DFT results

Compound & Symmetry & Case & Functional & Remark & Result & expt. \\
\hline
Zr2NbBi & P4/mmm & (110) surface, 7.8 Å film & r2SCAN+SOC & - & density of states within about 0.2 eV of the Fermi level 1.074 states/eV per atom & - \\
Ta-W-Mo compound TaW3Mo4 & Immm, No. 71 & (010) surface plane, 4.5 Å thick layer & HISS & - & density of states within about 0.2 eV of the Fermi level 0.728 states/eV per atom & - \\
calcium aluminum silicide (Ca2AlSi) & - & (010) thin film, approximately 11 Å thick, indexed in the unit cell of the ordered structure & r2SCAN & - & density of states within about 0.2 eV of the Fermi level 0.382 states/eV per atom & - \\
WCoNi2Si5 & P3m1 & (11-20) surface, 7.5 Å film & EV93 & - & density of states within about 0.2 eV of the Fermi level 0.478 states/eV per atom & - \\
Sc3CoAl3Sn2 & P-62m & - & HSE06 & - & density of states within about 0.2 eV of the Fermi level 0.235 states/eV per atom & - \\
Ti2NbCN2 & I4mm, No. 107 & - & r2SCAN+D3(BJ)-ATM & - & density of states within about 0.2 eV of the Fermi level 0.311 states/eV per atom & - \\
Co-Ni compound CoNi3 & R-3m, No. 166 & (11-20) surface plane, 7.3 Å thick layer & HSE06 & - & density of states within about 0.2 eV of the Fermi level 0.216 states/eV per atom; spin polarisation near the Fermi level 7.53 %; largest spin moment on one atom 2.235 μB & - \\
Mo-Cr compound MoCr2 & P63/mmc, No. 194 & (10-10) surface plane, 8.2 Å thick layer & PBEsol & - & density of states within about 0.2 eV of the Fermi level 1.325 states/eV per atom & - \\
Ba-Sr-Ca compound Ba2Sr6Ca & C2/m, No. 12 & - & HSEsol & - & density of states within about 0.2 eV of the Fermi level 1.091 states/eV per atom & - \\
Mg-Cu compound MgCu5 & - & (110) thin film, film thickness ~10 Å, {311}-oriented with respect to the parent cubic axes & PBEsol & - & density of states within about 0.2 eV of the Fermi level 0.348 states/eV per atom & - \\
Zr-Ir-Ga compound Zr3IrGa5 & P-62m, No. 189 & (10-10) surface plane, 17.2 Å thick layer & PBEsol & - & density of states within about 0.2 eV of the Fermi level 0.342 states/eV per atom & - \\
scandium cobalt silicide (Sc3Co2Si4) & C2/m, No. 12 & (010) surface plane, 3.9 Å thick layer & HSE06 & - & density of states within about 0.2 eV of the Fermi level 0.357 states/eV per atom & - \\
CrAl4 & - & (101) film, about 12 Å thick ({215} on the underlying tetragonal axes), with Au for the outermost Al & vdW-DF & - & density of states within about 0.2 eV of the Fermi level 0.562 states/eV per atom; spin polarisation near the Fermi level -10.59 %; largest spin moment on one atom 2.992 μB & - \\
La2Al2Ge & Cmcm & (100) surface, 4.1 Å film & HSE06 & doubtful: the cells may differ in a second way, such as a distortion that only some of them made, so their differences needn't come from the stated change & density of states within about 0.2 eV of the Fermi level 0.606 states/eV per atom & - \\
Y2Pd6B & R-3m & (10-11) surface, 9.7 Å film & mBEEF & doubtful & density of states within about 0.2 eV of the Fermi level 0.333 states/eV per atom & - \\
Ir-Cu-Zn-Ga compound IrCuZnGa & I-4m2, No. 119 & - & LDA+SOC & - & density of states within about 0.2 eV of the Fermi level 0.330 states/eV per atom; mean Fermi velocity 6.666 10⁵ m/s & - \\
Sc-Co compound ScCo2 & P63/mmc, No. 194 & (10-10) surface plane, 12.4 Å thick layer & PBEsol & - & density of states within about 0.2 eV of the Fermi level 1.323 states/eV per atom; spin polarisation near the Fermi level -47.73 %; largest spin moment on one atom 1.246 μB & - \\
Ir-Rh-Ni-Al compound IrRh2Ni2Al5 & R3m, No. 160 & (11-20) surface plane, 6.2 Å thick layer & HSE06 & doubtful & density of states within about 0.2 eV of the Fermi level 0.365 states/eV per atom & - \\
strontium platinum silicide (Sr2Pt4Si3) & I-4m2, No. 119 & (100) surface plane, 8.3 Å thick layer & HSE06 & - & density of states within about 0.2 eV of the Fermi level 0.437 states/eV per atom & - \\
Hf-Cu-Zn compound Hf4CuZn3 & P4/mmm, No. 123 & (110) surface plane, 4.6 Å thick layer & BEEF-vdW & doubtful & density of states within about 0.2 eV of the Fermi level 0.991 states/eV per atom & - \\
niobium boride (Nb3B4) & Immm, No. 71 & (100) surface plane, 7.8 Å thick layer & PBEsol & - & density of states within about 0.2 eV of the Fermi level 0.305 states/eV per atom & - \\
Co & - & (0001) thin film, ~15 Å thick, outermost Co replaced by Fe & HSE06 & - & density of states within about 0.2 eV of the Fermi level 0.237 states/eV per atom; spin polarisation near the Fermi level -13.69 %; largest spin moment on one atom 3.352 μB & - \\
USb & Fm-3m & - & PBEsol+SOC & - & density of states within about 0.2 eV of the Fermi level 3.254 states/eV per atom; largest spin moment on one atom 1.942 μB; largest orbital moment on one atom, in size 3.131 μB & ordered moment 2.82 μB (for U, antiferromagnetic) \\
Ca-Pd-Sn compound Ca3Pd4Sn2 & C2/m, No. 12 & (010) surface plane, 9.0 Å thick layer & PBEsol & doubtful & density of states within about 0.2 eV of the Fermi level 0.620 states/eV per atom & - \\